Computed values

Q: What does transition-state theory on ωB97M-V//r²SCAN+rVV10 give for bis(ethylcyclopentadienyl)ruthenium adsorbed on a full inhibitor layer of 1,3-dimethylimidazol-2-ylidene (bound by IMe + H* → C5H9N2*; 0.7 per nm²) on a-SiO₂ with a surface OH coverage of 4.1 per nm² (1.45 nm² cell) (remark: not checked against measurements; one patch of a glass that a learned potential made; the slab has a lower form; with estimated vibrations)?
A: The Arrhenius E_des for intact molecular desorption at 250 °C is 1.04 eV, the log10 of the rate constant for non-dissociative desorption in s⁻¹ at 150 °C is 5.8, the log10 of the rate constant for non-dissociative desorption in s⁻¹ at 250 °C is 8.2 and the log10 of the rate constant for non-dissociative desorption in s⁻¹ at 350 °C is 9.8.